monoclinic TiGeO4 [C2/m], (110) slab, 3.5 Å slab; PBEsol+U; conduction band minimum below the vacuum level 4.34 eV
α-MgCl2, sheet, 1 layer thick; HSE06+D3; conduction band minimum below the vacuum level 1.72 eV
monoclinic Zn3BeSeTe3 [Cm], (010) slab, 8.3 Å slab; GGA-PBEsol; conduction band minimum below the vacuum level 3.32 eV
monoclinic ordered Sc0.25In0.5Ga0.25N [C2/m], (010) slab, 6.4 Å slab; AM05; conduction band minimum below the vacuum level 4.07 eV
YLi3As2, (10-10) film, slab thickness of about 11 Å, surface indexed in the ordered cell; GGA-PBEsol; conduction band minimum below the vacuum level 3.74 eV
In2SeS [Pmn21], (110) surface, 7.6 Å film; vdW-DF3-opt1; conduction band minimum below the vacuum level 4.99 eV
KNaCdSnS4 [I-4], (100) surface, 7.0 Å film; r2SCAN+rVV10; conduction band minimum below the vacuum level 3.81 eV
monoclinic Al2MgGeO6 [C2/c], (001) slab, 10.0 Å slab; r²SCAN; conduction band minimum below the vacuum level 4.06 eV
tetragonal AgYSe2 [P-421m], (100) slab, 9.9 Å slab; r2SCAN+rVV10; conduction band minimum below the vacuum level 4.38 eV
orthorhombic PdTl2ClBr3 [Amm2], (010) slab, 10.1 Å slab; HSE; conduction band minimum below the vacuum level 3.58 eV
In2Ga3PSb4 [R3m], (11-20) surface, 4.3 Å film; r²SCAN; conduction band minimum below the vacuum level 3.75 eV
orthorhombic Bi2OSF2 [Pmc21], (110) slab, 3.4 Å slab; DFT-LDA; conduction band minimum below the vacuum level 4.45 eV
rhombohedral ordered Ba0.5Sr0.5Te [R3m], (11-20) slab, 9.4 Å slab; TM; conduction band minimum below the vacuum level 2.42 eV
monoclinic Ge2SnF8 [C2/m], sheet, N = 2 layers; optB88-vdW; conduction band minimum below the vacuum level 3.80 eV
hexagonal ZnSnSe2 [P63mc], sheet, 1 layer thick; HISS (remark: doubtful); conduction band minimum below the vacuum level 5.00 eV
cubic RhNaRb2F6 [Fm-3m], (110) slab, 6.0 Å slab; HISS; conduction band minimum below the vacuum level 1.86 eV
CdZn2Se3 [P21/m], sheet, 2 layers; HSE06+D3; conduction band minimum below the vacuum level 3.72 eV
monoclinic ordered Hf0.5Ti0.5S0.5Se1.5 [Pm], sheet, N = 2 layers; r2SCAN+D3(BJ); conduction band minimum below the vacuum level 5.50 eV
ordered BiSbTe1.5Se1.5, sheet; HSE06@PBE; conduction band minimum below the vacuum level 4.70 eV
monoclinic ScLaO3 [P21/m], (001) slab, 6.4 Å slab; GGA-PBEsol; conduction band minimum below the vacuum level 1.79 eV
trigonal GaSiO3 [P-31m], (11-20) slab, 4.7 Å slab; HSEsol (remark: doubtful: the cells may differ in a second way, such as a distortion that only some of them made, so their differences needn't come from the stated change); conduction band minimum below the vacuum level 3.17 eV
monoclinic Au2Rb4O [C2/m], (010) slab, 10.8 Å slab; GGA-PBEsol; conduction band minimum below the vacuum level 2.00 eV
trigonal ordered Mg0.5Cd0.25Zn0.25O [P3m1], (11-20) slab, 6.7 Å slab; HSE; conduction band minimum below the vacuum level 3.41 eV
orthorhombic Sc2Te3 [Fddd], (001) slab, 18.2 Å slab; HISS; conduction band minimum below the vacuum level 4.22 eV